Q: What does rev-vdW-DF2 give for solid Er(C11H24N3)(C5H5)2 (C11H24N3 has SMILES CC(C)[N-]C(=NC(C)(C)C)NC(C)C) (8-formula-unit primitive cell of the Pbca molecular solid) (remark: this method missed its lab check on differences between like compounds; this functional's sublimation energies depend on the pseudopotentials)?
A: The static-lattice sublimation energy is 139.1 kJ/mol, the enthalpy of sublimation at 298 K, estimated as the static sublimation energy minus 2RT is 134.1 kJ/mol, the energy required to separate the crystal into isolated molecules frozen at their crystal geometry is 143.4 kJ/mol and the molecular relaxation energy (gas-phase minimum minus isolated molecule at its crystal geometry) is -4.4 kJ/mol.

Q: What does r2SCAN+rVV10//rev-vdW-DF2 give for SbBr3(s) (molecular crystal, space group Pnma, Z = 4) (remark: the same calculation in rev-vdW-DF2 missed its lab check on differences between like compounds)?
A: The static-lattice sublimation energy is 83.0 kJ/mol and the ΔH_sub(298 K) is 78.1 kJ/mol.

Q: What does PBE0-D4//rev-vdW-DF2 give for solid Fe3(CO)9Te2 (molecular crystal, space group P-1, 2 formula units per primitive cell) (remark: the same calculation in rev-vdW-DF2 missed its lab check on differences between like compounds)?
A: The static-lattice sublimation energy is 133.3 kJ/mol, the ΔH_sub(298 K) is 129.1 kJ/mol and the DFT-D4 dispersion term in the electronic sublimation energy is 152.0 kJ/mol.

Task: estimate the r2SCAN+rVV10//rev-vdW-DF2 result for solid Cr(C14H16)(CO)3 (C14H16 has SMILES C=C(C)CC1=C(C)Cc2ccccc21) (molecular solid, P21/c, 4 f.u. per primitive cell) (remark: the same calculation in rev-vdW-DF2 missed its lab check on differences between like compounds).
Answer: static-lattice sublimation energy 137.7 kJ/mol and enthalpy of sublimation at 298 K, estimated as the static sublimation energy minus 2RT 132.7 kJ/mol